Compound & Symmetry & Functional & ΔH_f [eV/atom] \\
\hline
cubic Ca3LaO4 (calcium lanthanum oxide) & Pm-3m & r²SCAN & -3.08 \\